CCaMnO6Si (R3) was studied in DFT-r2SCAN, where its volume equals 12.0 Å³/atom. AuGa2Zr (P4/mmm) was studied in DFT (LDA) (remark: doubtful: the k-mesh, or the interpolation on it, may be too coarse), where its electronic DOS in a window of about ±0.2 eV centered on the Fermi energy equals 0.348 states/eV per atom. In2SSe2 (Cm) was studied in PBEsol+D3(BJ) (remark: doubtful: it includes the strain energy of another functional's geometry), where its formation energy equals -0.57 eV per atom. Within r2SCAN+D3(BJ), GeSe6SiZn2 (R3) (-1.5% uniaxial strain along [0001]) is found to have a volume of 21.6 Å³/atom. Ge2NiYZn (I-4m2) was studied in DFT-PBEsol, where its resistivity–mean free path product in the basal plane equals 19.49 10⁻¹⁶ Ω m², its c-axis resistivity–mean free path product equals 25.49 10⁻¹⁶ Ω m², its Hill-averaged Poisson ratio equals 0.286, its aggregate compressional wave velocity VP equals 5.106 km/s, its polycrystalline transverse sound velocity equals 2.796 km/s and its ΘD (elastic) equals 365.3 K. Within DFT-HSE06, AsLa2Te (R-3m) is found to have a formation energy of -1.89 eV per atom. Within DFT-HSE06, Mo2N2RuTi (Imm2) is found to have a volume of 11.5 Å³/atom. InV2 (I4/mmm) was studied in DFT-HSE06, where its volume equals 15.7 Å³/atom.